Compound & Space group & Case & Method & Remark & Electron affinity [eV] \\
\hline
InAlSeTe & P3m1 & sheet, 3 layers & optB88-vdW & doubtful & 5.1 \\
Sc$_{2}$AlN$_{3}$ & I4/mmm, tetragonal & (1 1 0) face, 11.0-Å-thick slab & DFT-LDA & - & 3.4 \\